Task: estimate the r2SCAN with semicore states result for an O atom (bonded to 2 In and 1 Ga at 1.88 to 2.20 Å) in low-density non-crystalline InGaZnO4 (mass density 4.75 g/cm³) (quenched, defect-free, sample ID 2) (remark: such values missed their lab check; a learned potential made the glass).
Answer: ¹⁷O quadrupole coupling constant (C_Q) 5.12 MHz